DFT results

| compound | case | theory | remark | minimum energy thermochemically required for the reaction at 0 K [eV] |
|---|---|---|---|---|
| gas-phase dissociative electron attachment e⁻ + TaF4(NHtBu) → TaF4 + NHtBu⁻ | - | B2GP-PLYP-D3(BJ)//ωB97X-D3(BJ) | not checked against measurements | 3.46 |
| gas-phase ion-pair formation e⁻ + W(CO)4(NCMe) → W(CO)4⁻ + MeCN⁺ + e⁻ | NCMe: acetonitrile | ωB97M-V//ωB97X-D3(BJ) | not checked against measurements | 11.56 |
| gas-phase dissociative ionization e⁻ + SnCl4(thf) → SnCl4⁺ + THF + 2 e⁻ | thf: tetrahydrofuran | PBE0-D3(BJ)//ωB97X-D3(BJ) | not checked against measurements | 11.57 |
| gas-phase dissociative ionization e⁻ + MoCl3(NCMe)2 → MoCl2(NCMe)2⁺ + Cl + 2 e⁻ | NCMe: acetonitrile | B2GP-PLYP-D3(BJ)//ωB97X-D3(BJ) | not checked against measurements | 9.59 |
| gas-phase electron-impact dissociative ionization CHF2CHF + e⁻ → H⁺ + CHF2CF + 2e⁻ | parent molecule: 1,2,2-trifluoroethyl radical | r2SCAN-D4//ωB97X-D3(BJ) | not checked against measurements | 17.97 |
| gas-phase reaction e + Te(OH) → Te⁺ + OH + 2e | - | PBE0-D3(BJ)//ωB97X-D3(BJ) | not checked against measurements | 11.58 |
| the gas-phase dissociative electron attachment e⁻ + CuF(NH2) → CuF⁻ + NH2 | - | ωB97M-V//ωB97X-D3(BJ) | not checked against measurements; the double hybrid and the other functionals disagree | 1.38 |
| gas-phase dissociative electron attachment e⁻ + 1,4-C6H4F2 → C6H4F⁻ (SMILES Fc1cc[c]cc1) + F | parent molecule: 1,4-difluorobenzene | ωB97M-V//ωB97X-D3(BJ) | not checked against measurements | 4.17 |